We ran HSE06 on trigonal GeBi2Sb2Te7 (#156) (remark: doubtful: the step to a band edge, which was taken from another method's bands, may not hold here) and found that its calculated E_g is 0.50 eV.
When monoclinic ordered Hf0.125Ti0.875Si (#8) (uniaxial [010] strain of -2.4%, laterally clamped) is calculated with LDA, the calculated E_g is 0.00 eV.
When monoclinic ordered Ge0.5Si1.5C3 (#8) ((001) in-plane biaxial strain of +2%) is calculated with PBEsol+D3, the calculated E_g is 0.00 eV.
We ran GGA-PBE on cubic antiperovskite Na3OI (under biaxial strain of +2.4% in the (001) plane, other dimensions fixed) and found that its calculated E_g is 1.81 eV.
When half-Heusler ScNiBi is calculated with HSE06, the calculated E_g is 0.28 eV.
We ran RPBE on tetragonal GeScSbSe4 (#119) (+2.4% [001] uniaxial strain) (remark: doubtful: the gap is so narrow that the bands may be crossed or inverted) and found that its calculated E_g is 0.12 eV.
We ran r²SCAN+rVV10 on an atomically thin sheet of ordered WSe1.5Te0.5 (+1% in-plane biaxial strain) and found that its calculated E_g is 1.41 eV.
When monoclinic ordered Mg0.5Zn0.5Se (#8) is calculated with HSE06@PBE, the calculated E_g is 2.83 eV.
We ran GW (G₀W₀@PBE) on tetragonal MgTiO3 (#99) (at 10 GPa) and found that its calculated E_g is 3.97 eV. As measured, MgTiO3 (R-3) at ambient pressure has a band gap of 3.7 eV (298 K).
When orthorhombic InGaAlP3 (#44) is calculated with GGA-PBE, the calculated E_g is 1.32 eV.
When an atomically thin sheet of PbSnCl4 is calculated with r²SCAN, the calculated E_g is 2.81 eV.
We ran GW (G₀W₀@PBE) on trigonal LiGaS2 (#164) ((0001) in-plane biaxial strain of +1.5%) and found that its calculated E_g is 2.53 eV. Experimentally, unstrained LiGaS2 (Pna21) has a band gap of 4.15 eV.